Computed values

Fe9ZnCd2 (space group #65) was studied in TM (remark: doubtful: it includes the strain energy of another functional's geometry), where its energy of mixing from Fe3Zn and Fe3Cd in the P4/mmm structure equals 155.4 meV/atom.